Simulation summary

## hexagonal magnesium diboride, (101̄2) surface plane
DFT (PBEsol) results
surface energy γ: 2.15 J/m²

## KAgSn₃ (I4mm), (1 0 2) surface plane
r2SCAN meta-GGA results
surface energy γ: 0.45 J/m²

## V₅Ru₂Os (I4/mmm), (0 0 1) surface plane
r2SCAN+rVV10 results
surface energy γ: 3.32 J/m²

## ScAg3 (Pmmn), (001) surface
r2SCAN meta-GGA results
surface energy γ: 1.12 J/m²

## Cu2ZnIn2S5 (Cm), (20-1) surface
r2SCAN+rVV10 results
surface energy γ: 0.73 J/m²

## GdNi (Cmcm), (0 1 0) surface plane
r2SCAN meta-GGA results
surface energy γ: 0.87 J/m²

## hexagonal barium titanium sulfide (P6₃/mmc), (101̄0) surface plane
r2SCAN+rVV10 results
surface energy γ: 0.46 J/m²

## ScNi₂Ge (Fm3̄m), (1 1 0) surface plane, spin polarisation off
r2SCAN meta-GGA results
surface energy γ: 1.29 J/m²

## YZr₄N₆ (Cmcm), (1 3 0) surface plane
r2SCAN meta-GGA results
surface energy γ: 1.56 J/m²

## Ni₃Pd₄ (R3̄m), (101̄7) surface plane
r2SCAN meta-GGA results
surface energy γ: 1.59 J/m²

## Hf₂CuGa₃ (P3m1), (112̄0) surface plane
r2SCAN meta-GGA results
surface energy γ: 1.55 J/m²

## Hf3GaC2 (P63/mmc), (10-10) surface
r2SCAN meta-GGA results
surface energy γ: 2.08 J/m²

## Fe6CoSi (P4/mmm), (100) surface
r2SCAN meta-GGA results
surface energy γ: 2.37 J/m²

## ordered Cd₀.₈Zn₀.₂O (I4̄), (3 1 0) surface plane
r2SCAN meta-GGA results
surface energy γ: 1.10 J/m²

## double perovskite Mn₂CrSbO₆, (1 0 1) surface plane
r2SCAN meta-GGA results
surface energy γ: 0.96 J/m²

## Ba₂IrO₅ (Pnma), (1 0 1) surface plane
r2SCAN meta-GGA results
surface energy γ: 0.58 J/m²

## double perovskite Sr₂EuSbO₆, (1 1 1̄) surface plane
r2SCAN meta-GGA results
surface energy γ: 1.15 J/m²

## YRh5 (P6/mmm), (10-11) surface
r2SCAN meta-GGA results
surface energy γ: 1.98 J/m²

## ScZrBi (I4/mmm), (001) surface
r2SCAN meta-GGA results
surface energy γ: 0.70 J/m²

## LiInSnO4 (Imma), (121) surface
r2SCAN meta-GGA results
surface energy γ: 1.24 J/m²

## FeGe (C2/m), (510) surface
r2SCAN meta-GGA results
surface energy γ: 1.28 J/m²

## MnRhGe4 (I4/mcm), (114) surface
r2SCAN meta-GGA results
surface energy γ: 0.79 J/m²

## SiSeS (C2/m), (1 0 1̄) surface plane
r2SCAN+rVV10 results
surface energy γ: 0.12 J/m²

## perovskite TmVO₃, (1 2 1) surface plane
r2SCAN meta-GGA results
surface energy γ: 1.51 J/m²